Simulation summary

- 4H-SiC in P63mc, Ru on Si's site, 4H polytype, hexagonal (h) Si site, neutral, 1e20 defects/cm³, averaged over directions: r2SCAN + T-matrix and Boltzmann transport (remark: this method missed its lab check) κL (300 K, defect mass perturbation only) 184 W m-1 K-1, phonon thermal conductivity at 300 K with defect-induced force-constant changes but no mass difference 298 W m-1 K-1